DFT results

orthorhombic B2LaRhRu2 [Cmmm, no. 65], in the YRu2RhB2 lattice | MVS | density of states within about 0.2 eV of the Fermi level 0.451 states/eV per atom
tetragonal GeIn2Te [I-42d, no. 122], (001)-plane biaxial strain: +0.8% | r²SCAN | lowest optical phonon at the zone centre (negative if imaginary) 41.88 cm⁻¹
hexagonal NNb3 [P-6m2, no. 187] | r²SCAN (remark: doubtful; without LO-TO splitting) | top optical phonon 551 cm-1
Fr2WOCl5 [I4mm], +3% biaxial strain in the (001) plane | SG4 | volume 32.3 Å³/atom
orthorhombic CSi [Cmmm, no. 65], P = 6 GPa | BEEF-vdW | computed band gap 0.00 eV; vs experimental value: CSi (6H, P63mc) at ambient pressure: band gap = 2.86 eV (300 K)
rhombohedral N2Zr3 [R3m, no. 160] | r2SCAN+rVV10 | density of states within about 0.2 eV of the Fermi level 0.689 states/eV per atom
Hf2NbC3 [P-3m1], +1.6% uniaxial strain along [0001], other dimensions held | MS-B86bl | density of states within about 0.2 eV of the Fermi level 0.256 states/eV per atom | energy relative to the unstrained cell 4.819 meV/atom | uniaxial stress, positive in tension 7.996 GPa
rhombohedral Ba2BrCuO2 [R-3m, no. 166] | r2SCANh | computed band gap 3.47 eV
tetragonal AsCaMn [P4/nmm, no. 129] | rVV10 | density of states within about 0.2 eV of the Fermi level 0.398 states/eV per atom | spin polarisation near the Fermi level 25.19 % | shear modulus (Hill average) 44.25 GPa | Young's modulus (Hill average) 107.8 GPa | elastic constant C11 134.2 GPa | elastic constant C12 63.02 GPa
trigonal Ag2GaInO4 [P-3m1, no. 164] | PBEsol (remark: doubtful) | mean electronic relative permittivity 5.987 | long-wavelength refractive index (mean over directions) 2.447
tetragonal In3NaP2Te2 [P-4m2, no. 115], (001)-plane biaxial strain: -3% | r²SCAN | energy relative to the unstrained cell 11.69 meV/atom | mean in-plane stress, positive in tension -2.066 GPa
monoclinic CdCsO4RbZn2 [Cm, no. 8] | PBEsol | static permittivity 13.7
tetragonal Ag5CaSi [P4/mmm, no. 123] | HSE12s | computed band gap 0.00 eV
orthorhombic AgAl3Ti2 [Cmmm, no. 65], (010)-plane biaxial strain: +0.75% | PET-OMat-S (machine-learned potential) | lowest optical phonon at the zone centre (negative if imaginary) 92.38 cm⁻¹
tetragonal BaN4Sn2Sr [I-4, no. 82], +1% strain along [110], no Poisson relaxation | PET-MAD-S 1.6 (machine-learned potential) | energy relative to the unstrained cell 0.838 meV/atom | uniaxial stress, positive in tension 1.484 GPa
trigonal Al2GaIn3N6 [P3m1, no. 156] | TASK | hole mass (harmonic mean over directions) 0.605 m_e
Ga3AlAs4 [P3m1] | PET-OMAD-S (machine-learned potential) | mean lattice thermal conductivity at 300 K 25.25 W/(m K) | lattice thermal conductivity across the c axis at 300 K 27.68 W/(m K) | lattice thermal conductivity along the c axis at 300 K 20.39 W/(m K) | mean lattice thermal conductivity at 300 K with a single isotope of each element 25.56 W/(m K)
trigonal C8Mo2Si3Ti3 [P3m1, no. 156] | HSE06 | energy of formation 0.05 eV/atom
Heusler AlCo2Ti [Fm-3m, no. 225], +2% strain along [110], no Poisson relaxation | PBEsol+DMFT | computed band gap 0.00 eV
rhombohedral CGeSi6 [R3m, no. 160], P = 10 GPa | MS1 | volume 16.8 Å³/atom
hexagonal GeTiZn [P-6m2, no. 187] | SevenNet-l3i5 (machine-learned potential) | shear modulus (Hill average) 10.55 GPa | Young's modulus (Hill average) 30.73 GPa | elastic constant C11 168.3 GPa | elastic constant C12 166.8 GPa | elastic constant C13 119.8 GPa | elastic constant C33 102.7 GPa
monoclinic BrClF4HfK2 [Cm, no. 8] | PBEsol | shear modulus (Hill average) 9.11 GPa | Young's modulus (Hill average) 22.74 GPa | highest zone-centre vibration of the computed cell 568.2 cm⁻¹ | Poisson's ratio (Hill average) 0.248 | longitudinal speed of sound in a polycrystal 2.670 km/s | transverse speed of sound in a polycrystal 1.546 km/s
tetragonal GaInMnTe4 [I-4, no. 82] | TASK (remark: not the ground state) | net moment 0.71 μB/atom
B2 NiAl [Pm-3m], +6.75% shear strain between [001] and [110] | PBEsol | density of states within about 0.2 eV of the Fermi level 0.412 states/eV per atom | mean Fermi velocity 7.095 10⁵ m/s | energy relative to the unstrained cell 22.41 meV/atom | shear stress 8.909 GPa